Computed values

1. adsorbate-free monoclinic ZrO<sub>2</sub>(-111) surface, ordered monolayer of the thiol C12H10S (R-SH → RS* + H*, R = biphenyl-4-yl, H* on a surface anion), packing density 4.51 molecules/nm², 2 per supercell: rev-vdW-DF2 (remark: this kind of calculation missed its lab check; such changes were mostly too negative; protons moved, so the layer isn't quite the equation's product) work function shift ΔΦ on coating (vacuum-level step, excluding band bending) -1.03 eV
2. biaxially strained H-covered Ge(001)-(2×1), ε = −3.0%, reaction H* + H* → H2(g) (recombinative desorption) with one atom from each of two neighbouring top atoms that aren't dimerised (GeH-H and GeH-H), 2.41 nm² supercell: r²SCAN+rVV10 zero-point energy correction to the activation energy -0.14 eV, difference in zero-point energy between the separated products and the reactant state (products minus reactant) -0.13 eV
3. gaseous HfI(NMe2)2, name: bis(dimethylamido)iodohafnium: B2GP-PLYP-D3(BJ)//ωB97X-D3(BJ) (remark: not checked against measurements; probably a little low, as the bonds to iodine come out too short) vertical EA 0.46 eV, VDE of the anion 0.67 eV
4. the gas-phase dissociative ionization e⁻ + MoO2Cl(OH) → MoO2Cl + OH⁺ + 2 e⁻: PBE0-D3(BJ)//ωB97X-D3(BJ) (remark: not checked against measurements) reaction threshold energy from thermochemistry at 0 K 17.47 eV
5. otherwise clean (10-10)-oriented AlN surface, reaction H* + H* → H2(g) (recombinative desorption) at two top atoms that surface each other across a trough (Al-H and N-H), 1.23 nm² supercell: transition-state theory on HSE06-D3(BJ)//r²SCAN+rVV10 (remark: r2SCAN+rVV10 missed its lab check on barriers; the products lie above the transition state) log10 of the rate constant in s⁻¹ at 1100 °C 8.8, log10 of the rate constant in s⁻¹ at 1350 °C 9.5, log10 of the rate constant in s⁻¹ at 1600 °C 10.0
6. splitting of the silicon–nitrogen bond of Si(OH)<sub>2</sub>-NH in the Si(OH)<sub>2</sub>NH(SiH<sub>2</sub>NH)<sub>3</sub> ring, a molecular model of silicon nitride, through H<sub>3</sub>O⁺-mediated acid hydrolysis in water, explicit solvation by 3 further H2O, 1 mol dm⁻³ etchant, by an associative mechanism: ωB97M-V/SMD//B3LYP-D4 (remark: this method missed its lab check; ωB97M-V's Si-N barriers are far below those from measured etch rates) Gibbs free energy barrier at 25 °C (largest rise from the reactants or any preceding minimum) 41.1 kJ mol⁻¹, base-10 logarithm of the per-bond Eyring rate in s⁻¹ at 25 °C and an etchant concentration of 1 mol L⁻¹ 5.6, log10 k<sub>Eyring</sub> (second order, per bond, k in L mol⁻¹ s⁻¹, dilute limit, 25 °C) 5.6
7. scission of SiHCl<sub>2</sub>* into SiCl<sub>2</sub>* and H* on the (100) face of the δ phase of Ni<sub>2</sub>Si terminated by Ni (axes b < a < c): RPBE//rev-vdW-DF2 activation barrier relative to the adsorbed reactant 0.25 eV
8. aq. reaction producing NH<sub>3</sub> + Si(OH)<sub>3</sub>(ONH<sub>2</sub>) from NH<sub>2</sub>OH + Si(OH)<sub>3</sub>(NH<sub>2</sub>), solutes in molecular (undissociated) form, 1 M in pure water, implicit solvation only: ωB97M-V/SMD//B3LYP-D4 (remark: checked against only a few measurements) Gibbs free energy of reaction at 25 °C -30.4 kJ mol⁻¹, reaction energy (electronic, no ZPE or thermal corrections) -32.9 kJ mol⁻¹
9. (111)-stacked superlattice of perovskite-structured SrTiO<sub>3</sub> and SrZrO<sub>3</sub>, alternating 1 and 3 cation layers, zero-stress cell, space group P21/c, pseudocubic axes a ≤ b ≤ c, single domain, 0 K, constant strain: r²SCAN+rVV10 with PBEsol's Born charges and ε∞ (remark: not checked against measurements; omits the quantum motion that keeps real SrTiO3 non-polar) smallest principal value of the zero-frequency dielectric tensor 44.3, intermediate principal static relative permittivity 52.6, largest principal component of the total (electronic + ionic) static dielectric tensor 57.5
10. β-Si<sub>3</sub>N<sub>4</sub> (0001) with surface densities of 6.0 nm⁻² for NH<sub>2</sub> and 6.0 nm⁻² for NH, F atom (in F5W; bonded to W; F-W 1.92 Å) of the adsorbed product of the step N-H* + WF6 → N-WF5* + HF, adsorbed at an areal density of 0.67/nm²: r²SCAN ΔSCF on r²SCAN+rVV10 geometries (remark: not checked against measurements; the product may have lower forms; less sure, as electrons probably drifted into a level that the hole pulls down) F 1s CLS vs. W-bonded F in gas-phase WF<sub>6</sub> -6.14 eV, core-hole screening part of the F 1s CLS relative to F bonded to W in an isolated WF<sub>6</sub> molecule -1.16 eV
11. amorphous indium gallium zinc oxide with an atomic ratio of In:Ga:Zn = 3:1:2, H atom (of a hydroxyl; nearest O at 0.998 and 1.67 Å; its O has Zn at 1.97 Å (which has 5 O), In at 2.31 Å (5 O), In at 2.34 Å (5 O)) at interstitial H (charge +1; as a hydroxyl; nearest metals Zn at 2.3 Å, Zn at 2.3 Å, In at 2.6 Å, In at 2.9 Å and In at 3.0 Å): DFT (r2SCAN) (remark: such values missed their lab check, which had only other elements; a learned potential made the glass) C_Q(²H) 0.199 MHz, electric-field-gradient (EFG) asymmetry η 0.09
12. amorphous indium gallium zinc oxide with an atomic ratio of In:Ga:Zn = 2:1:3, O atom (neighbours Ga at 1.78 Å (which has 3 O), Zn at 2.08 Å (4 O), In at 2.15 Å (5 O); 3.0 Å from the defect) at an O vacancy (charge +1; the missing O was bonded to 2 In, 1 Ga and 1 Zn; nearest metals In at 2.4 Å, In at 2.4 Å, Zn at 2.5 Å, Ga at 2.7 Å and Ga at 3.2 Å): HSE06 on r²SCAN geometries (remark: a learned potential made the glass; it may ionize in a larger cell; this form is never the stable one in HSE06) spin-up minus spin-down s-electron count in the atomic PAW sphere 0.005 electrons, p contribution to the atom's net spin in its projector augmented-wave (PAW) sphere 0.058 electrons
13. a regular O atom near the interface of amorphous Al2O3 on amorphous InGaZn4O7, 1.9 Å into the amorphous Al2O3 from interface 1, total charge +1, reaction: O-H → H on another O, sought towards the channel's middle: HISS (remark: one path at one site in one model; not checked against measurements) forward activation energy 1.77 eV
14. zinc-blende GeSi, Bi on the Ge site (Bi<sub>Ge</sub>), ordered approximant, net defect charge +1 e: HSE06 (partly with r²SCAN force constants) + T-matrix (remark: not checked against measurements; the real, disordered material conducts heat much less well) ν<sub>res</sub> for phonon scattering 2.0 THz
15. gaseous MoCp2(NH2)2, name: diamidobis(cyclopentadienyl)molybdenum: ωB97X-D3(BJ) shortest central atom–ligand distance d(Mo–C) 2.273 Å, largest Mo–C separation between centre and ligand 2.399 Å, distance between the central Mo atom and a coordinating N atom 2.069 Å, Cp(centroid)–Mo–Cp(centroid) angle 138 deg, minimum cyclopentadienyl–molybdenum–nitrogen angle 105 deg, Cp-Mo-N angle (max.) 108 deg
16. Nb in place of one Mo atom 2.1 Å below the Mo(110) surface: RPBE on rescaled rev-vdW-DF2 geometries (remark: the same calculation in rev-vdW-DF2 missed its lab check on pure metals) Nb-for-Mo substitution energy vs. solid niobium and molybdenum -0.37 eV, E<sub>seg</sub> (vs. equivalent site 4.4 Å deep, negative when this site is preferred) 0.02 eV
17. transition state of the gas-phase protolysis Ir(acac)(CO)2 + N2H4 → Ir(NH2NH)(CO)2 + Hacac, singlet path; Hacac: acetylacetone (enol), acac: acetylacetonate: ωB97X-D3(BJ) length of the Ir-O bond being cleaved 2.08 Å, order of the breaking iridium-oxygen bond from Mayer analysis 0.34, length of the H-N bond being cleaved 2.34 Å, order of the breaking hydrogen-nitrogen bond from Mayer analysis 0.07, Ir-N distance (forming bond) 2.02 Å, Mayer bond order of the incipient Ir···N bond 0.75
18. Sn–O bond cleavage in Sn(OH)<sub>3</sub>-OSn(OH)<sub>3</sub> (a cluster model of SnO<sub>2</sub>) by H<sub>2</sub>SO<sub>4</sub> in aqueous solution, 3 more waters included explicitly, 1 mol dm⁻³ etchant with its components already associated, metal first takes up the new ligand: PBE0-D3(BJ)/SMD//B3LYP-D4 (remark: this method missed its lab check; includes the metal's uptake of water; the metal may hold too few waters; forms with a further bridge, which can be much lower, were left out) free energy of the pre-reaction complex with respect to the isolated reactants at 25 °C -88.7 kJ mol⁻¹, Gibbs free energy of the first transition state (Sn-O bond formation) relative to the separated reactants at 25 °C -68.0 kJ mol⁻¹, ΔG for forming the first intermediate, with the bond unbroken and a new non-water ligand on the metal, from the separate reactants at 25 °C -119.4 kJ mol⁻¹, G(INT2) − G(separated reactants) at 25 °C (bond intact, new non-aqua ligand on the metal) -73.3 kJ mol⁻¹, free energy of the third transition state (Sn-O bond breaking) with respect to the isolated reactants at 25 °C -71.2 kJ mol⁻¹, free energy of the product complex with respect to the isolated reactants at 25 °C -78.8 kJ mol⁻¹
19. gas-phase dissociative electron attachment e⁻ + NbEtCl4 → NbEtCl3 + Cl⁻: ωB97M-V//ωB97X-D3(BJ) (remark: not checked against measurements) reaction threshold energy from thermochemistry at 0 K -0.52 eV
20. gas-phase dissociative electron attachment e⁻ + SbMe2(NHMe) → SbMe2 + NHMe⁻: ωB97M-V//ωB97X-D3(BJ) (remark: not checked against measurements) reaction threshold energy from thermochemistry at 0 K 2.09 eV
21. model 2 of the SiO<sub>2</sub>/Si(001) interface, O atom (bonded to 2 Si at 1.61 to 1.72 Å with an angle of 146°; 3.3 Å from the defect's centre; 0.8 Å into the Si from the interface) at interstitial H (charge -1; 3.1 Å into the Si from the interface) in a stack: HSE06 ΔSCF (remark: atoms' shifts narrowly missed their lab check; one small model of the interface; includes this model's interface dipole) O 1s CLS vs. mean BE inside defect-free a-SiO<sub>2</sub> -2.43 eV
22. gas-phase dissociative ionization e⁻ + SiH2(OEt) → SiH2⁺ + OEt + 2 e⁻: PBE0-D3(BJ)//ωB97X-D3(BJ) (remark: not checked against measurements; a structure keeps a stray imaginary mode) reaction threshold energy from thermochemistry at 0 K 12.64 eV
23. bare Ru(0001) surface, reaction HfCp(NMe2)3 → Hf(C5H5)(NMe2)2* + NMe2* (HfCp(NMe2)3 = (cyclopentadienyl)tris(dimethylamido)hafnium) at a full inhibitor layer of 1,3-dimethylimidazol-2-ylidene (bound by IMe → C5H7N2* + ½ H2; 3.8 per nm²), surface cell area 1.57 nm²: r²SCAN+rVV10 (remark: not checked against measurements; a surface atom is drawn up, over an unknown barrier; from a constrained structure, not a true saddle) E<sub>TS</sub> − E(separated reactants) 5.13 eV, activation energy E<sub>a</sub> referenced to the adsorbed state 5.84 eV, change in transition-state energy on inhibition, inhibited minus uninhibited, most favourable site on each surface 7.62 eV
24. gaseous Co(PF3)2, name: bis(trifluorophosphine)cobalt: r²SCAN-D4//ωB97X-D3(BJ) (remark: not checked against measurements; the double hybrid and the other functionals disagree) vertical IP 7.64 eV, adiabatic ionization energy (AIE) 6.90 eV, vertical EA 0.95 eV
25. otherwise H-terminated Si(001)-2×1, band of the Ge-H stretch of GeH2 bonded to two Si (the lower in wavenumber of 2 such; one mode per cell) at the reacting site before the step Cl* + H* → HCl(g) (with one atom from each of two neighbouring top atoms that aren't dimerised (GeH-Cl and GeH-H); each site atom also has an outer H), 2.4 nm² surface cell: rev-vdW-DF2 (remark: not checked against measurements) infrared intensity per cell for polarization perpendicular to the surface 3.4 km/mol
26. CoSi2 (space group Fm-3m), interstitial F: RPBE + defect scattering theory (remark: not checked against measurements; may not be converged with the cell's size) residual resistivity per atomic percent in the dilute limit 14.7 μΩ cm per at.%
27. gas-phase reaction W(OEt)6 + NH3 → W(NH2)(OEt)5 + EtOH: ωB97M(2)//PBE0-D3(BJ) (remark: not checked against measurements; the barrier from the reactants' complex may be much higher) ΔH‡ (298 K), one step, relative to separated reactants 103.3 kJ mol⁻¹
28. the gas-phase ion-pair formation e⁻ + Ru(C2H4) → Ru⁻ + C2H4⁺ + e⁻: ωB97M-V//ωB97X-D3(BJ) (remark: not checked against measurements; an atom's spin-orbit lowering may be too small) reaction threshold energy from thermochemistry at 0 K 10.84 eV
29. 4-layer stack of BN in Ab Ca Ab Bc stacking, anion positions in capital letters, lowest atomic plane first: rev-vdW-DF2 (remark: not checked against measurements) VB edge position relative to E<sub>vac</sub> on the upper side -5.810 eV, CBM energy referenced to the top-surface vacuum level -1.577 eV
30. a-Al<sub>2</sub>O<sub>3</sub> with a surface OH coverage of 7.2 per nm², bis(ethylcyclopentadienyl)ruthenium adsorbed on a full inhibitor layer of (dimethylamino)trimethylsilane (bound by SiMe3(NMe2) + H* → SiC3H9* + C2H7N; 2.7 per nm²), surface cell area 1.11 nm²: transition-state theory on optB88-vdW//r²SCAN+rVV10 (remark: not checked against measurements; one patch of a glass that a learned potential made; the slab has a lower form; with estimated vibrations) activation energy for molecular desorption from the Arrhenius equation at 250 °C 0.94 eV, decadic logarithm of the molecular desorption rate constant in s⁻¹ at 150 °C 7.0, decadic logarithm of the molecular desorption rate constant in s⁻¹ at 250 °C 9.2, decadic logarithm of the molecular desorption rate constant in s⁻¹ at 350 °C 10.6
31. atomic Xe (isolated, charge 0), most stable state found in spin-polarized calculations: scalar-relativistic r²SCAN net number of unpaired spins 0.00, highest occupied orbital energy -8.59 eV
32. rs-MgO (16-f.u. supercell, 4 Mg replaced with Be), one quasi-random cell, (111) film at 0% biaxial strain, space group P1, pseudocubic axes a ≤ b ≤ c, single domain at 0 K and fixed strain: DFT-PBEsol (remark: not checked against measurements; for one orientation of the dopants; r2SCAN+rVV10 misses the rise in permittivity seen in real (Be,Mg)O films) effective out-of-plane k value over ±1 MV/cm 9.58, out-of-plane polarization change ΔP<sub>⊥</sub> under an applied field of 1 MV/cm 0.76 μC/cm², energy-storage density W at 1 MV/cm normal to the film 0.38 J/cm³